DFT results

Within optPBE-vdW, an aluminum-on-nickel substitution in Ni2FeMn (P4/mmm) (substituted fraction x = 1/16) is found to have a density of electronic states g(E) within roughly 0.4 eV on either side of the Fermi level of 1.063 states/eV per atom, a total spin moment per cell of 0.002 Bohr magnetons and a max. atomic spin moment m_s of 2.762 Bohr magnetons.

Ga6NiCa (P4/mmm) was studied in HSE, where its density of electronic states g(E) within roughly 0.4 eV on either side of the Fermi level equals 0.232 states/eV per atom.

Within r²SCAN, a neutral Se-on-W antisite (next to 4 S and 2 Se) in NbW3S2Se6 (Imm2) (24-atom cell, from the pure elements) (remark: doubtful: it includes the strain energy of another functional's geometry) is found to have an E_form of 4.42 eV.

A selenium-on-sulfur substitution in Cu3AsS4 (P-43m) (substituted fraction x = 1/16) was studied in GGA-PBEsol, where its density of electronic states g(E) within roughly 0.4 eV on either side of the Fermi level equals 0.389 states/eV per atom.